First-principles data

formula & system & method & remark & initial-state In 1s binding-energy shift (relative to its element's mean in the defect-free film) [eV] & initial-state In 1s binding-energy shift (relative to the same atom without the defect) [eV] \\
\hline
amorphous In-Ga-Zn oxide (In:Ga:Zn = 2:1:2) & In atom (bonded to 5 O; 2.60 Å from the defect) at interstitial H (charge +1; as a hydroxyl; nearest metals In at 2.6 Å, Zn at 2.7 Å, In at 2.7 Å, In at 2.7 Å and In at 2.8 Å) & r2SCAN & not checked against measurements; a learned potential made the glass; without the cell's charged background, about 0.2 eV higher per unit of positive charge; with the core hole its sign may differ & 0.34 & 0.09 \\